Calculated properties

DFT-r2SCAN predicts that LuAuAl (space group P-62m) has a bulk modulus of 111 GPa. r2SCAN+rVV10 gives Tl4InAs3 (space group P1, No. 1) (spin-paired calculation) a bulk modulus of 32 GPa. DFT-r2SCAN gives HgTiO3 (space group R-3c, No. 167) a bulk modulus of 205 GPa. DFT-PBE predicts that ErAl3O6 (space group C2/c) has a bulk modulus of 150 GPa. DFT-PBE gives TbCoGa (space group Pnma, No. 62) (spin-paired calculation) a bulk modulus of 96 GPa. DFT-PBE gives LaYS2 (space group R-3m, No. 166) a bulk modulus of 87 GPa. r2SCAN+rVV10 gives AcRhTe (space group P213, No. 198) a bulk modulus of 80 GPa. DFT-r2SCAN predicts that BaSb2O6 (space group P-31m, No. 162) has a bulk modulus of 96 GPa.